RPBE on r2SCAN+rVV10 geometries predicts that a single Al atom on freestanding graphene with a four-atom vacancy (one C atom and its three neighbours missing) (remark: not checked against measurements; leaving the opening costs more; this method shows no barrier at that structure) has a cross-layer diffusion barrier from the global-minimum site of -0.23 eV. RPBE on r2SCAN+rVV10 geometries predicts that single Ru atom on unsupported 1H-phase WS₂ monolayer with one W atom removed (remark: not checked against measurements; leaving the opening costs more) has a cross-layer diffusion barrier from the global-minimum site of 4.78 eV. rev-vdW-DF2 on r2SCAN+rVV10 geometries predicts that isolated Co atom on a suspended pristine InSe monolayer (remark: not checked against measurements) has a cross-layer diffusion barrier from the global-minimum site of 1.10 eV. rev-vdW-DF2 on r2SCAN+rVV10 geometries gives single Sn atom on unsupported 1H-phase MoSe₂ monolayer with one Mo atom removed (remark: not checked against measurements; leaving the opening costs more) a cross-layer diffusion barrier from the global-minimum site of 1.73 eV.